Computed values

Zn(0001)/Ga2O3(010) (β-gallia structure) interface | r²SCAN+rVV10 (remark: this method failed a lab check: a work of adhesion's change between two substrates) | work of separation: 1.26 J/m² | work of adhesion (at most twice the metal's surface energy): 1.15 J/m²
C_Si substitutional impurity at the TiSi(111)∥Si(001) interface, areal density 0.56 × 10¹⁴ cm⁻² | r²SCAN (remark: another sort of site lies lower; an idealized interface; this method failed its lab check) | segregation energy (from the interior of Si): -0.99 eV | segregation energy (from the interior of TiSi): -1.60 eV | shift of the electron barrier (doped less clean): 0.01 eV
La2Ni3–SiGe(110) interface | r²SCAN with HSE06 band edges (remark: this method failed its lab check) | electron barrier: 0.90 eV | hole barrier: 0.14 eV
I4_122 CdAs2(110) covered by Pnnm CrB4(001) | r²SCAN+rVV10 (remark: this method failed a lab check: work of separation) | work of separation: 1.62 J/m²
Fd-3m LiZn(111) on P21/c BaO2H2(001) | r²SCAN+rVV10 | shortest distance across: 1.88 Å | interface dipole: 1.92 eV
Fm-3m BaF2(111) on P63/mmc Co(0001) | r²SCAN+rVV10 (remark: an idealized interface; this method failed its lab check) | inverse interface capacitance with relaxed ions: -0.4 m²/F | added equivalent oxide thickness with relaxed ions: -0.1 Å
crystalline MoC on top of a-HfSiO4, with 4.5 interfacial O atoms per nm² | r²SCAN (remark: a learned potential made the glass; this method failed its lab check) | effective work function: 4.568 eV
C2/m TaSb2(001)/P2_1/c GeS2(001) Schottky contact | r²SCAN+rVV10 with HSE06 band edges (remark: this method failed a lab check: a barrier's change between two metals on one substrate) | electron barrier: 1.60 eV | hole barrier: 1.86 eV
YIr on GaAs(001) | r²SCAN with HSE06 band edges (remark: this method failed its lab check) | electron barrier: 0.38 eV | hole barrier: 0.85 eV
P-3m1 Ni2In3(0001) on R-3c Ga2O3(0001) | r²SCAN+rVV10 | shortest distance across: 2.23 Å | interface dipole: -0.23 eV
1L-MgPSe3/1L-MoSi2N4 | HSE06 with r²SCAN's spin-orbit shift | calculated lower sheet's gap: 2.396 eV | calculated upper sheet's gap: 3.039 eV
I-42m Zr3GeO8(001)/I4/mmm Ba2HfS4(001) junction | r²SCAN+rVV10 with HSE06 band edges | valence offset (film less substrate): -2.31 eV | conduction offset (film less substrate): 1.78 eV
F-43m VFeSb(100) covered by P-6m2 WC(10-10) | r²SCAN+rVV10 (remark: this method failed a lab check: work of separation) | work of separation: 3.51 J/m²
Pb on top of a-HfO2 | r²SCAN (remark: a learned potential made the glass) | work function of the parted electrode: 3.845 eV | unrelaxed work of separation: 0.238 J/m²
I4/mmm VNi3(101) on Fd-3m La2Zr2O7(110) | r²SCAN+rVV10 with HSE06 band edges (remark: this method failed a lab check: a barrier's change between two metals on one substrate) | electron barrier: 1.30 eV | hole barrier: 4.25 eV
Sc3Tl on amorphous HfSiO4 | r²SCAN (remark: a learned potential made the glass; this method failed a lab check: effective work function on HfO₂) | effective work function: 3.629 eV